DFT results

With r2SCAN+rVV10, we obtain for an adsorbed Sn monomer on graphene (not reacted with the substrate) (remark: this method missed its lab check) an energy gain on adsorption of an isolated atom, E(slab) + E(free atom) − E(adatom/slab) of 0.46 eV.